compound & symmetry & case & method & remark & ¹³C isotropic hyperfine parameter a$_{iso}$ [MHz] & b(¹³C) (where A∥ = a + 2b) [MHz] & atomic spin population (Voronoi partitioning) [electrons] \\
\hline
4H-SiC & P6$_{3}$mc & Sc–O defect pair (Sc$_{Si}$–O$_{i}$), 4H polytype, charge +1, spin 1, on the quasi-cubic site of Si, about C1 symmetry, nucleus: C with 1 O at 1.37 Å, 2 Si at 1.83 Å and 1 Sc at 2.48 Å, with the most spin & DD-PBE0 on HSE06 geometries & the ground state is unsure & 33.5 & 29.1 & 0.590 \\